DFT results

According to r²SCAN, a Zn_Ge center in SnGe (Fmmm, #69) (6.25% Zn doping, +3% biaxial strain in the (001) plane) (remark: doubtful) has a density of states within about 0.4 eV of the Fermi level of 0.433 states/eV per atom.
According to LDA, a neutral Hᵢ center in AlIr (R-3m, #166) (calculated in a cell of 32 atoms) has a density of states within about 0.4 eV of the Fermi level of 0.490 states/eV per atom.
At the PBE level, a neutral V_N center (site 4 of 4) in TaNb₄CN₄ (P3m1, #156) (calculated in a cell of 40 atoms) shows a density of states within about 0.4 eV of the Fermi level of 0.287 states/eV per atom.
According to LDA, a Pt_Ni center in IrNiSi₂ (Pmn2₁, #31) (doped with 25% platinum) has a density of states within about 0.4 eV of the Fermi level of 0.216 states/eV per atom.
At the PBE level, NaBiH₆ (R-3, #148) (at a (0001) biaxial strain of -1.5%) shows a density of states within about 0.4 eV of the Fermi level of 0.066 states/eV per atom.
At the PBE level, rhombohedral lanthanum cobaltite shows a density of states within about 0.4 eV of the Fermi level of 0.504 states/eV per atom.
According to r²SCAN, Ru₂Pt (R32, #155) has a density of states within about 0.4 eV of the Fermi level of 1.101 states/eV per atom.
According to PBE+D3(BJ), a neutral Sn vacancy in TiSn2Se6 (R-3) (36-atom cell) has a density of states within about 0.4 eV of the Fermi level of 0.560 states/eV per atom.